Computed values

Crystal	Symmetry	Case	Theory	Result
VCo3Ga2	P4/mmm	(110) surface, 7.6 Å film	TM	mean density of states in a window of roughly ±0.2 eV centred on E_F 0.951 states/eV per atom
CoNi4(0 0 1)	I4/m, #87	film 5.2 angstroms in thickness	r²SCAN	mean density of states in a window of roughly ±0.2 eV centred on E_F 1.144 states/eV per atom; spin polarization around the Fermi energy -75.22 %; largest local magnetic moment (spin contribution) 2.161 Bohr magnetons
Hf4C3N	P4/mmm	(110) surface, 9.2 Å film	HSE06	mean density of states in a window of roughly ±0.2 eV centred on E_F 0.131 states/eV per atom
Co4CuSe8(0 0 1)	F-43m, #216	film 9.8 angstroms in thickness	vdW-DF3-opt2	mean density of states in a window of roughly ±0.2 eV centred on E_F 0.681 states/eV per atom
Zr4TiIn3	I4/mmm	(100) surface, 10.8 Å film	LDA	mean density of states in a window of roughly ±0.2 eV centred on E_F 1.067 states/eV per atom
FePd2Ni6(0 0 1)	C2/m, #12	film 10.8 angstroms in thickness	PBEsol	mean density of states in a window of roughly ±0.2 eV centred on E_F 1.192 states/eV per atom; spin polarization around the Fermi energy -72.67 %; largest local magnetic moment (spin contribution) 2.926 Bohr magnetons
CoPd2(0 0 1)	I4/mmm, #139	film 16.6 angstroms in thickness	r²SCAN	mean density of states in a window of roughly ±0.2 eV centred on E_F 0.693 states/eV per atom; spin polarization around the Fermi energy -54.70 %; largest local magnetic moment (spin contribution) 2.255 Bohr magnetons
V4Cr2Mn3	P-3m1, #164	-	HSEsol	mean density of states in a window of roughly ±0.2 eV centred on E_F 0.383 states/eV per atom
PoSe3	Im-3m, #229	-	HSE06	mean density of states in a window of roughly ±0.2 eV centred on E_F 0.509 states/eV per atom; Fermi velocity averaged over the Fermi surface 14.42 10⁵ m/s
Sc2NiAl4Si2	-	(001)-oriented slab, ~9 Å thick, indexed on the ordered crystal's axes, outermost Sc replaced by Hf	r²SCAN	mean density of states in a window of roughly ±0.2 eV centred on E_F 0.447 states/eV per atom
La2AlSi	Amm2, #38	-	PBEsol+SOC	mean density of states in a window of roughly ±0.2 eV centred on E_F 0.930 states/eV per atom; Fermi velocity averaged over the Fermi surface 2.604 10⁵ m/s
MnRh2Ga	Fm-3m, #225	-	LDA	mean density of states in a window of roughly ±0.2 eV centred on E_F 0.669 states/eV per atom; Fermi velocity averaged over the Fermi surface 2.143 10⁵ m/s; spin polarization around the Fermi energy 85.37 %; largest local magnetic moment (spin contribution) 3.473 Bohr magnetons